{"compound": "Mg5TiSn2", "space_group": "C222", "method": "PBEsol", "minimum optical phonon frequency ω_min at the Γ point (imaginary modes negative) [cm-1]": 71.52}
{"compound": "In2Al2P3As", "space_group": "Cmm2", "method": "r²SCAN", "V/N [A^3/atom]": 23.6}